Computed values

Compound	System	Method	Remark	Result
Ru(0001), with a quarter layer of O in hcp hollows (2×2)	C atom (in CH3; bonded to 3 H, and to 3 Ru of the surface) of reacted AlMe3 (split into C2H6Al (on O and Ru) and CH3 (on Ru)), coverage 0.99 per nm²	r2SCAN ΔSCF on r2SCAN+rVV10 geometries	not checked against measurements; other products may be lower	C 1s binding energy shift relative to C bonded to 3 H and Al in gas-phase trimethylaluminum, with the work function of the adsorbate-free surface added -0.40 eV; initial-state part of the C 1s shift (relative to C bonded to 3 H and Al in gaseous AlMe3, after adding the adsorbate-free surface's work function) 2.93 eV; final-state (screening) part of the C 1s shift (relative to C bonded to 3 H and Al in gaseous AlMe3, after adding the adsorbate-free surface's work function) -3.33 eV
OH-terminated amorphous Al₂O₃ (7.2 OH nm⁻²)	C atom (bonded to H and 2 C; C-C 1.38 to 1.43 Å; one of 4 alike) of intact adsorbed MgCp2, θ = 0.90 nm⁻²	HSE06 ΔSCF on r2SCAN+rVV10 geometries	not checked against measurements; one small patch, and a learned potential made the glass; the surface is metastable, as it has a lower form; partly dissociated, with a bond stretched by over 18%; a bond of the surface opens	C 1s binding energy shift relative to C bonded to H, 2 C and Mg in gas-phase MgCp2 -1.59 eV
amorphous SiO2 with 4.1 OH per nm²	C atom (in C5H9N2, which has no bond to the surface; bonded to H and 2 N) of reacted 1,3-dimethylimidazol-2-ylidene (turned into C5H9N2 (with H from the slab, with no bond to the surface)), coverage 0.69 per nm²	HSE06 ΔSCF on r2SCAN+rVV10 geometries	not checked against measurements; one small patch, and a learned potential made the glass; the surface is metastable, as it has a lower form; other products may be lower	core-level C 1s binding-energy shift (relative to C bonded to 2 N in gaseous IMe) 2.93 eV
4H-silicon carbide	nitrogen interstitial defect, 4H polytype, charge -1, atom: C with 1 N at 1.43 Å and 3 Si at 1.84 Å, 1.4 Å from the defect	PBEsol ΔSCF on r2SCAN geometries	such values missed their lab check	C 1s binding energy shift with respect to the corresponding site in the pristine bulk -0.22 eV; C 1s core-level shift with respect to the site-averaged pristine bulk value -0.19 eV
bare Mo(110) slab	C atom (in C8H10O2Ru; bonded to O and Ru, and to 3 Mo of the surface; one of 2 alike) of reacted tricarbonyl(2,3-dimethylbutadiene)ruthenium (split into C8H10O2Ru (on Mo) and CO (on Mo)), θ = 0.89 nm⁻²	PBEsol ΔSCF on r2SCAN+rVV10 geometries	not checked against measurements; other products may be lower	shift in carbon 1s binding energy, after adding the work function of the surface without adsorbates, from that of carbon bonded to oxygen and ruthenium in Ru(dmbd)(CO)₃ vapor -3.49 eV
amorphous HfO2 with 6.7 OH per nm²	C atom (bonded to 3 H and Si; one of 2 alike) of intact adsorbed SiMe2(NMe2)2, coverage 0.84 per nm²	PBEsol ΔSCF on r2SCAN+rVV10 geometries	not checked against measurements; one small patch, and a learned potential made the glass	C 1s core-electron binding energy shift (ΔCEBE) from C with 3 H and one Si as bonded neighbors in an isolated Me2Si(NMe2)2 molecule -0.99 eV
Si(100)(2×1) with 0.5 ML OH and 0.5 ML H paired on each dimer, with OH confined to one side of the row	C atom (in C7H6O; bonded to H, O and C, and to Si of the surface) of reacted benzaldehyde (inserted into a surface Si-Si bond), θ = 0.85 nm⁻²	PBEsol ΔSCF on r2SCAN+rVV10 geometries	not checked against measurements; other products may be lower	core-level C 1s binding-energy shift (relative to C bonded to H, O and C in gaseous benzaldehyde) -2.79 eV
β-Si₃N₄(0001) slab terminated by 6.0 NH₂ and 6.0 NH per square nanometer of surface	C atom (in C5H7O2, which has no bond to the surface; bonded to H and 2 C) of reacted acetylacetone (enol) (split into C5H7O2 (with no bond to the surface) and H (on N)), θ = 0.67 nm⁻²	HSE06 ΔSCF on r2SCAN+rVV10 geometries	not checked against measurements; other products may be lower	C 1s binding energy shift relative to C bonded to H and 2 C in gas-phase acetylacetone -2.54 eV
hydroxylated monoclinic ZrO₂(1̄11) surface (4.5 bridging OH/nm²)	C atom (in C3H7Cl2Si; bonded to 2 H, C and Si) of reacted Si(nPr)Cl3 (split into C3H7Cl2Si (on O and Zr) and Cl (on Zr)), θ = 0.75 nm⁻²	r2SCAN ΔSCF on r2SCAN+rVV10 geometries	not checked against measurements; other products may be lower	core-level C 1s binding-energy shift (relative to C bonded to 2 H, C and Si in gaseous Si(nPr)Cl3) -2.08 eV; initial-state part of the C 1s shift (relative to C bonded to 2 H, C and Si in gaseous Si(nPr)Cl3) -1.01 eV; final-state (screening) part of the C 1s shift (relative to C bonded to 2 H, C and Si in gaseous Si(nPr)Cl3) -1.07 eV